Computed values

Ti4Cd3 (space group P6/mmm) by DFT-r2SCAN (remark: doubtful) → mean density of states in a window of roughly ±0.2 eV centred on EF 0.810 states/eV per atom, maximum spin magnetic moment on a single atom 0.895 μB, spin polarization ratio near the Fermi energy -0.11 %
EuAgSeF (space group P4/nmm), +1% uniaxial strain along [110] by DFT-PBEsol (remark: without LO-TO splitting) → highest Γ-point phonon frequency 275 1/cm